Crystal	Method	Remark	Result
Ni₃S₂ (011̄2)/Bi₂MgO₆ (110) junction	r²SCAN+rVV10	this method failed a lab check: work of separation	work of separation (WoS) 2.63 J m-2
YMg (111)/CaIn₂P₂ (0001) junction	r²SCAN+rVV10	this method failed a lab check: work of separation	work of separation (WoS) 2.71 J m-2
HoAs (100)/As₂S₃ (010) junction	r²SCAN+rVV10	this method failed a lab check: work of separation	work of separation (WoS) 0.490 J m-2
Pnma Ca2GeO4(101) on Fm-3m Rb2SnCl6(111), fit 2	r²SCAN+rVV10	-	work of separation (WoS) 0.540 J m-2; shortest nearest-neighbor distance across the interface 2.75 angstrom; interface dipole potential step ΔV -0.289 eV